Computed values

compound, system, method, remark, "maximum energy along the proposed reaction path, relative to the gas-phase reactant [eV]"
Al(CH3)2Cl(ad) → Al(CH3)2(ad) + Cl(ad) on Al/Sc-terminated Al3Sc(111) precovered with 10.3 × 10¹⁴ Sc atoms/cm², 1.16 nm² surface supercell, rev-vdW-DF2, this method missed its lab check on clean surfaces' barriers; no saddle was found on the path, -2.84